[r²SCAN] CaAu2O4 (I41/a): net moment = 0.0 μB/atom
[r²SCAN] VW (Cmmm): net moment = 0.0 μB/atom
[LDA] Sc2CoCuSn2 (Pmc21): net moment = 0.0 μB/atom
[HSE] Tl2ZnGeTe4 (I-42m): net moment = 0.0 μB/atom
[GGA-PBEsol] Ag2GeO3 (P212121): net moment = 0.0 μB/atom
[r²SCAN] Zr2N2Se (P63/mmc): net moment = 0.0 μB/atom
[r²SCAN+U] CuW7(P2O7)8 (P-1) (remark: the magnetic order is undecided): net moment = 0.1 μB/atom
[r²SCAN] Fe2Rh2Al (R-3m): net moment = 1.5 μB/atom